{"formula": "orthorhombic Ba2MgAg3Zn4", "sg": "C222, no. 21", "case": "Ga atom occupying a Zn lattice site (site 1 of 3), 1 in 12", "xc": "r2SCAN", "substitutional energy [eV]": -0.25}
{"formula": "triclinic In2Ga3Al3Sb8", "sg": "P1, no. 1", "case": "Te atom occupying a Sb lattice site (site 6 of 8), 1 in 16", "xc": "MACE-MPA-0 (machine-learned potential)", "substitutional energy [eV]": -0.24}
{"formula": "WPdNi6", "sg": "P4/mmm", "case": "Pt substituting for Pd, 1 in 4", "xc": "r2SCAN", "substitutional energy [eV]": -0.37}
{"formula": "MgAl2Se4", "case": "Cd substituting for Al in a sheet, 1 in 8", "xc": "mBEEF", "remark": "doubtful: it includes the strain energy of another functional's geometry", "substitutional energy [eV]": 1.82}
{"formula": "orthorhombic Cu2ZnSiS4 (copper zinc silicon sulfide)", "sg": "Pmn2_1, no. 31", "case": "Ca atom occupying a Cu lattice site, 1 in 8", "xc": "PBEsol", "substitutional energy [eV]": -0.81}
{"formula": "rock-salt tantalum carbide", "case": "Pt atom occupying a Ta lattice site, 1 in 16", "xc": "PET-OMat-S (machine-learned potential)", "substitutional energy [eV]": 4.59}
{"formula": "hexagonal PtPd3", "sg": "P-6m2, no. 187", "case": "Ga atom occupying a Pt lattice site, 1 in 9", "xc": "HSE06", "remark": "doubtful: it includes the strain energy of another functional's geometry", "substitutional energy [eV]": -2.46}
{"formula": "trigonal Y3Pd2Cu", "sg": "P-3m1, no. 164", "case": "Li atom occupying a Pd lattice site (site 3 of 3), 1 in 12", "xc": "MACE-MPA-0 (machine-learned potential)", "substitutional energy [eV]": 1.79}
{"formula": "orthorhombic MgZn4O5", "sg": "Immm, no. 71", "case": "Ga atom occupying a Zn lattice site (site 1 of 2), 1 in 20", "xc": "r2SCAN+SOC", "substitutional energy [eV]": 0.69}
{"formula": "trigonal Ta2Mo3C2N3", "sg": "P3m1, no. 156", "case": "Cr atom occupying a Mo lattice site (site 1 of 3), 1 in 12", "xc": "PBEsol", "substitutional energy [eV]": 0.44}
{"formula": "B2 ruthenium aluminide", "case": "Hf atom occupying an Al lattice site, 1 in 16", "xc": "LAK", "remark": "doubtful: it includes the strain energy of another functional's geometry", "substitutional energy [eV]": -0.45}
{"formula": "Hf2S3Te", "case": "Sb substituting for Te in a sheet, 1 in 6", "xc": "r2SCAN", "substitutional energy [eV]": 1.73}
{"formula": "monoclinic Ag2Ga2STe3", "sg": "C2, no. 5", "case": "As atom occupying a Te lattice site (site 1 of 2), 1 in 12", "xc": "LDA", "remark": "doubtful: it includes the strain energy of another functional's geometry", "substitutional energy [eV]": 0.92}
{"formula": "trigonal CsRbCd2Sb2", "sg": "P-3m1, no. 164", "case": "Bi atom occupying a Sb lattice site, 1 in 8", "xc": "MS1", "remark": "doubtful: it includes the strain energy of another functional's geometry", "substitutional energy [eV]": 0.26}
{"formula": "monoclinic Mg2CdZn3S6", "sg": "Cm, no. 8", "case": "Br atom occupying a S lattice site (next to 2 Cd and 2 Zn), 1 in 12", "xc": "PET-OMat-S+D3(BJ) (machine-learned potential)", "substitutional energy [eV]": 1.14}
{"formula": "orthorhombic Sr2Zn4AlSn3", "sg": "C222, no. 21", "case": "Ga atom occupying a Zn lattice site (site 2 of 3), 1 in 12", "xc": "PET-MAD-S 1.6 (machine-learned potential)", "substitutional energy [eV]": 0.22}